## orthorhombic InCu3Mg2 in Cmmm, No. 65
r2SCAN results
cell volume per atom: 15.5 Å³ per atom